## polar Pca2₁ phase of Hf<sub>0.5</sub>Zr<sub>0.5</sub>O<sub>2</sub> with 6.25 cat.% Sr and compensating vacancies on 3.12% of O sites, (111) film with ε<sub>xx</sub> = ε<sub>yy</sub> = 0% in the film plane, one Hf<sub>15</sub>Zr<sub>15</sub>Sr<sub>2</sub>O<sub>62</sub> SQS supercell, homogeneous reversal via space group Pbcm, O atoms traversing the cation planes
LDA results
remark: the same calculation in r2SCAN+rVV10 missed its lab check; real films switch at far lower fields
intrinsic coercive field from the path's steepest slope (forward): 18.8 MV/cm
intrinsic coercive field from the path's steepest slope (backward): 17.8 MV/cm

## C_O substitutional defect near the amorphous SiO<sub>2</sub>–amorphous InGaZnO<sub>4</sub> interface, model 2, 3.4 Å deep in a-InGaZnO<sub>4</sub>, measured from interface 2
HISS results
remark: one site in one model; a metastable level in HSE06; the glass itself may hold the carrier; the same calculation in HSE06 missed its lab check
transition level above valence band of amorphous InGaZnO4 (-1/-2): 3.29 eV

## gaseous Cu(P(CH3)3)Cp, 10 Pa in N<sub>2</sub> diluent (100 Pa)
unimolecular rate theory on r²SCAN-D4//PBE0-D3(BJ) results
remark: the same calculation in ωB97M-V missed its lab check on main-group rates
log10 of an upper bound on the total one-step unimolecular decomposition rate in s⁻¹ (100 °C): -18.3
log10 of an upper bound on the total one-step unimolecular decomposition rate in s⁻¹ (200 °C): -10.7
log10 of an upper bound on the total one-step unimolecular decomposition rate in s⁻¹ (300 °C): -5.7
log10 of an upper bound on the total one-step unimolecular decomposition rate in s⁻¹ (400 °C): -2.3
temperature at which an upper bound on the total one-step unimolecular decomposition rate reaches 0.01 s⁻¹: 410 °C

## zinc-blende SiGe (space group F-43m, cubic), tin–hydrogen complex (Sn<sub>Ge</sub>–H<sub>i</sub>), an ordered alloy, charge 0, spin 1/2, about C3v symmetry, nucleus: Ge with 4 Si at 2.39 to 2.41 Å and 1 H at 2.74 Å, 3.88 Å from the atom with the most spin, mean of 3 alike
HSE06 results
remark: this charge is never the stable one; sensitive to the k-mesh; rough, as it's sensitive to the k-mesh; the isotropic part lacks core polarization
principal ⁷³Ge hyperfine value (smallest in size): -9.84 MHz
principal ⁷³Ge hyperfine value (middle in size): -10.2 MHz
principal ⁷³Ge hyperfine value (largest in size): -16.1 MHz

## Ir(hfac) adsorbed on Ir(100), hfac: hexafluoroacetylacetonate
rev-vdW-DF2 results
remark: this method missed its lab check
formation energy (against Ir(s), H2O(g), CH4(g), HF(g) and H2(g)): 8.83 eV

## gas-phase dissociation HfF2(NMe2)2⁺ → HfF2(NMe2) + NMe2⁺ (rearranged)
ωB97M-V//ωB97X-D3(BJ) results
remark: not checked against measurements
dissociation energy at 0 K: 2.04 eV

## amorphous In-Ga oxide (In:Ga = 1:5), O atom (bonded to 3 Ga; 2.53 Å from the defect) at an O vacancy holding one H (charge -1; as H on metal; the missing O was bonded to 3 Ga; nearest metals Ga at 1.6 Å, Ga at 1.8 Å, Ga at 2.5 Å, Ga at 3.4 Å and Ga at 3.6 Å)
HSE06 on r²SCAN geometries results
remark: such values missed their lab check; a learned potential made the glass; metals trap two of the electrons, and in HSE06 such forms are almost never as stable as charge +1
quadrupole coupling C_Q of ¹⁷O: 5.90 MHz

## cubic diamond (carbon), germanium–nitrogen complex (Ge<sub>C</sub>–N<sub>C</sub>), charge 0, spin 1/2, about Cs symmetry, nucleus: Ge with 1 N at 1.73 Å and 3 C at 1.77 to 1.79 Å, part of the defect, 2.69 Å from the atom with the most spin
HSE06 results
remark: the isotropic part lacks core polarization
principal ⁷³Ge hyperfine value (smallest in size): 0.50 MHz
principal ⁷³Ge hyperfine value (middle in size): 0.88 MHz
principal ⁷³Ge hyperfine value (largest in size): 1.45 MHz

## otherwise H-passivated (110) surface of Si, band of the symmetric As-H stretch of AsH2 bonded to Ge (mixed with the Si-H stretch of SiH bonded to three Si; one mode per cell) at the reacting site after the step AsH3(g) → AsH2* + H* (at two bonded surface atoms (bare Ge and bare Ge)), cell area 1.3 nm²
GGA-PBEsol results
remark: the product may have lower forms
harmonic wavenumber: 2090 cm-1

## gallium zinc oxide (amorphous, 1 Ga per 5 Zn), O atom (bonded to 2 Ga and 1 Zn; 3.46 Å from the defect) at an O vacancy (charge +2; the missing O was bonded to 2 Ga and 1 Zn; nearest metals Ga at 1.9 Å, Zn at 2.2 Å, Zn at 3.3 Å, Zn at 3.5 Å and Zn at 3.5 Å)
LAK on r²SCAN geometries results
remark: such values missed their lab check; a learned potential made the glass; includes a lasting rearrangement of the glass
quadrupole coupling C_Q of ¹⁷O: 4.93 MHz

## the reaction SiH3Cl* → SiH3* + Cl* on Si-terminated Mo3Si(110) precovered with 3.7 PF3 per nm², 1.35 nm² cell
harmonic transition-state theory on r²SCAN+rVV10//rev-vdW-DF2 results
remark: the same calculation in rev-vdW-DF2 missed its lab check on clean surfaces' barriers; the layer rearranges into a higher form than its reference, and a lower one may exist
log10 of the forward rate constant in s⁻¹ (200 °C): 8.5
log10 of the forward rate constant in s⁻¹ (300 °C): 9.2
log10 of the forward rate constant in s⁻¹ (400 °C): 9.7
log10 of the backward rate constant in s⁻¹ (300 °C, per site at unit coverages): 8.8
log10 of the reaction probability per collision from the gas (300 °C, if the layer doesn't block it): -0.1

## amorphous In-Zn oxide (In:Zn = 1:5), Zn atom (with a share of the trapped electrons; neighbours O at 1.93, 2.05 and 2.25 Å; nearest metal Zn at 2.44 Å; 1.53 Å from the defect) at an O vacancy (charge 0; the missing O was bonded to 1 In and 3 Zn; nearest metals Zn at 1.5 Å, Zn at 2.0 Å, Zn at 2.4 Å, In at 2.5 Å and Zn at 3.1 Å)
HSE06 ΔSCF on r²SCAN geometries results
remark: not checked against measurements; a learned potential made the glass
core-level Zn 2p binding-energy shift (relative to its element's mean in the defect-free film): -0.11 eV

## wet-etch step in which aqueous F⁻ together with NH<sub>4</sub>⁺ breaks the Si-Ge bond of Si(OH)<sub>3</sub>-GeH<sub>3</sub> (cluster model for SiGe), associative route in 1 M pre-associated etchant with 3 extra explicit solvent waters
r²SCAN-D4/SMD//B3LYP-D4 results
remark: this method missed its lab check
Gibbs energy of the product complex relative to the separated reactants (25 °C): -79.5 kJ/mol

## Si–O bond scission by H<sub>2</sub>PO<sub>4</sub>⁻(aq) in the As-doped oxide cluster model Si(OH)<sub>3</sub>-OAs(OH)<sub>2</sub>, 3 additional explicit H₂O, etchant at 1 mol L⁻¹, alternative pathway (associative) rather than the lowest found
r²SCAN-D4/SMD//B3LYP-D4 results
remark: this method missed its lab check
Gibbs energy barrier at 25 °C (largest rise from the reactants or any minimum reached first): 55.6 kJ/mol

## interstitial Sn in OH-containing a-SiO<sub>2</sub> at one OH group per six Si, E<sub>F</sub> = E<sub>g</sub>/2 above the VBM
DD-PBE0 on r²SCAN geometries results
remark: not checked against measurements; the glass is a bond-switching model; no lower charge was tried
most stable charge state: 2 e

## single Ga adatom on the Au(100) surface
RPBE results
remark: the same calculation in r2SCAN+rVV10 missed its lab check on metal adatoms
adsorption energy from the free atom (negative if bound): -2.900 eV

## rutile titanium dioxide (space group P4<sub>2</sub>/mnm, tetragonal), aluminum–fluorine complex (Al<sub>Ti</sub>–F<sub>O</sub>), charge -1, spin 1/2, about C1 symmetry, nucleus: Ti with 6 O at 1.98 to 2.04 Å, with the most spin
r²SCAN on HSE06 geometries results
remark: hardly checked against measurements for such a metal; the orbital term is left out, and may be large; in a test radical the isotropic part was over 25% off the all-electron value
axial ⁴⁷Ti hyperfine coupling b (A∥ = a + 2b): 8.39 MHz

## clean m-WO<sub>3</sub>(001) surface with an adsorbed Cu_6 cluster, minimum-energy configuration found, non-reacted with the surface
HSE06+D3(BJ)//r²SCAN+rVV10 results
remark: the same calculation in r2SCAN+rVV10 missed its lab check; the program warned about an electronic state
binding energy per atom against isolated adatoms (positive if bound): -0.12 eV
binding energy per atom against free atoms (positive if bound): 2.55 eV
energy to split into adsorbed clusters of 4 and 2 atoms: 0.63 eV

## rutile germanium dioxide, copper substitutional on germanium, charge -2, spin 1/2, about C2h symmetry, nucleus: O with 2 Ge at 1.80 to 1.81 Å and 1 Cu at 2.00 Å, 2.0 Å from the atom with the most spin, mean of 2 alike
r²SCAN on HSE06 geometries results
net spin on the atom (in its Voronoi cell): 0.042 electrons

## hydroxylated m-HfO<sub>2</sub>(-111) with 2.3 terminal OH, 2.3 bridging OH and 2.3 H<sub>2</sub>O per nm², O atom (in C5HF6O2; bonded to C, and to Hf of the surface) of reacted hexafluoroacetylacetone (enol) (split into C5HF6O2 (on Hf) and H (on O)), θ = 0.76 nm⁻²
r²SCAN on r²SCAN+rVV10 geometries results
remark: other products may be lower
Bader charge of O (ground state): -1.24 e
Bader charge of O (with the core hole, counting its charge): -0.74 e
adsorbate's gain of Bader electrons with the core hole (which overstates the charge transfer): 0.13

## hydroxylated w-ZnO(0001) with a bridging OH coverage of 5.6 nm⁻², surface O atom (bonded to H and Zn, and to Sn of the adsorbate; donating an H bond to O; 0.6 Å above the adsorbate-free surface's top heavy atom) beside the adsorbed product of the step O-H* + Sn(tBu)(NMe2)3 → O-Sn(tBu)(NMe2)2* + HNMe2, θ = 0.92 nm⁻²
r²SCAN ΔSCF on r²SCAN+rVV10 geometries results
remark: its lab check passed, but had no case like this; the slab has an unscreened polarization field; the slab's own field lowers the top's lines by roughly 0.2 eV against the substrate's; the product may have lower forms
core-level O 1s binding energy (from the vacuum level of the adsorbate-free surface, calibrated to one measured line): 534.38 eV
core-level O 1s binding-energy shift (relative to the substrate's own line): 1.11 eV
initial-state part of the O 1s shift (relative to the substrate's own line): 0.27 eV

## pentatitanium trisilicide (Ti<sub>5</sub>Si<sub>3</sub>) (space group P6<sub>3</sub>/mcm, hexagonal), V_Si–N complex, N coordinated by 4 Ti, vacancy formation energy included, N referenced to N<sub>2</sub> gas and removed Si to elemental Si
r²SCAN+rVV10 on rescaled r²SCAN geometries results
remark: not checked against measurements; a site further from the vacancy may bind it more
solution energy (without zero-point energy): 1.04 eV
solution energy (with zero-point energy from r2SCAN): 1.02 eV

## a-Ta<sub>3</sub>N<sub>5</sub>, reaction Ta-N + HBr → Ta-Br + H-N of one molecule with one Ta-N bond, one typical site with d(Ta–N) = 2.12 Å, CN(attacked Ta) = 6 N, CN(leaving N) = 4 Ta, ∠Ta–N–Ta = 88°, 99° and 171° to this bond
transition-state theory on r²SCAN+rVV10 results
remark: not checked against measurements; a learned potential made the glass; other bonds change too; leaves out any barrier to the bond's final parting; no tunnelling or back reaction
log10 of the prefactor in s⁻¹ (including the zero-point term, 25 °C): 13.8
log10 of the prefactor in s⁻¹ (including the zero-point term, 400 °C): 13.4
log10 of the prefactor in s⁻¹ (including the zero-point term, 900 °C): 13.4

## the reaction Ru(dmpd)2* → Ru(CH3C(CH)CHC(CH2)CH3)(dmpd)* + H* on Ru(10-15) precovered with 5.9 CO per nm², 1.69 nm² cell, dmpd: 2,4-dimethylpentadienyl
optB88-vdW//rev-vdW-DF2 results
remark: the same calculation in rev-vdW-DF2 missed its lab check on clean surfaces' barriers; it binds differently on the clean surface
energy of the transition state less that on the clean surface, both relative to the gas: 1.08 eV

## tantalum (Ta) (space group Im-3m, cubic), aluminum replacing tantalum at the pure edge (1/2)⟨111⟩ dislocation, b = 1/2⟨111⟩, line direction ⟨112⟩, slip plane (110), defect spacing of 8.0 Å along the line
GGA-PBEsol results
remark: the same calculation in r2SCAN missed its lab check
binding energy to the dislocation (positive if they attract): 0.48 eV

## zircon-type hafnium silicate, titanium interstitial, atoms exchanged with reservoirs of the pure elements
r²SCAN with HSE06 band edges results
remark: a lower state may be missing; not checked against measurements
formation energy with Fermi level in mid gap: 2.19 eV
most stable charge with Fermi level in mid gap: 2 e

## NiCp adsorbed on Ni/Si-terminated NiSi(111) precovered with 10.4 O per nm², surface cell area 1.16 nm²
rev-vdW-DF2 results
remark: the layer has a lower arrangement that the search missed; the search may have missed a lower arrangement of the layer; may include a further rebuilding of the surface
shortest bond from adsorbate Ni to surface Si: 2.24 Å
shortest bond from adsorbate Ni to surface Ni: 2.55 Å
longest Ni-C bond length within the adsorbate: 2.26 Å
longest C-C bond length within the adsorbate: 1.45 Å

## amorphous In-Zn oxide (In:Zn = 2:1), O atom (bonded to 2 In and 2 Zn; 3.35 Å from the defect) at an O vacancy (charge 0; the missing O was bonded to 4 In; nearest metals In at 2.0 Å, In at 2.0 Å, In at 2.5 Å, In at 2.6 Å and In at 3.3 Å)
r²SCAN results
remark: such values missed their lab check; a learned potential made the glass; it may ionize in a larger cell; includes a lasting rearrangement of the glass
quadrupole coupling C_Q of ¹⁷O: 2.41 MHz
field-gradient asymmetry η: 0.55

## SnF4(001), reaction Sn(HCOO)3* + F* + HCOOH(g) → Sn(HCOO)4* + HF(g) at a top Sn atom (originally bonded to 6 F), 1.65 nm² cell
ωB97M-V//r²SCAN+rVV10 results
remark: not checked against measurements; a state may be metastable
reaction energy of the ligand's uptake: -0.17 eV

## NbAl3 (space group I4/mmm), D022 structure, in uniaxial strain normal to (110), lateral lattice held
GGA-PBEsol results
remark: not checked against measurements
ideal strength in uniaxial strain (first peak of the true stress): 27.2 GPa
engineering tensile strain at the peak stress: 21 %

## amorphous In-Ga-Zn oxide (In:Ga:Zn = 2:3:1), metal with a share of the trapped electrons at interstitial H (charge -1; with two electrons trapped on metals)
r²SCAN ΔSCF results
remark: not checked against measurements; a learned potential made the glass; some sites may ionize in a larger cell; some sites aren't minima in HSE06; most sites include a lasting rearrangement of the glass; most sites are probably less stable than at charge +1
scatter (1σ) of the core-level Ga 2p binding-energy shift (over 20 sites where that is Ga): 0.26 eV

## substitutional silicon defect (Si_C) near the SiO<sub>2</sub>-on-SiC interface (4H polytype, (1-100) plane), interface 2, depth 0.2 Å into a-SiO<sub>2</sub>, CN(O) = 1, CN(Si) = 3
HISS results
remark: one site in one model; the same calculation in HSE06 missed its lab check
effective correlation energy U (charge -1): 0.45 eV